Computed values

compound, system, theory, remark, partial charge of the reacting Ru atom at the transition state from Bader analysis [e], partial charge of the reacting C atom at the transition state from Bader analysis [e], partial charge of the reacting H atom at the transition state from Bader analysis [e]
clean Ru(0001), "reaction HfCp2Me2 → C12H15Hf* + H* (by C-H scission; HfCp2Me2 = bis(cyclopentadienyl)dimethylhafnium) at a full inhibitor layer of pyridine (bound by pyridine → pyridine*; 2.5 per nm²), A = 1.57 nm² per cell", r2SCAN+rVV10, "the inhibitors move aside, over an unknown barrier", 0.14, -0.70, -0.10